aqueous [Sc(C$_{2}$H$_{4}$NO$_{2}$)$_{2}$(H$_{2}$O)$_{3}$]⁺ ion, capped octahedral, singlet, ligand bound by 2 amine N and 2 carboxyl O; ligand, in any protonation state: glycinate | B3LYP-D4/C-PCM with 12 explicit outer waters | average distance from scandium to the coordinated carboxyl oxygen 2.119 angstrom | mean length of the Sc–N bonds to the ligand's amine donors 2.333 angstrom | average Sc–O$_{w}$ bond distance 2.207 angstrom | number of H-bonds donated to outer-shell waters 8 | number of HOH···solute hydrogen bonds from the outer waters 5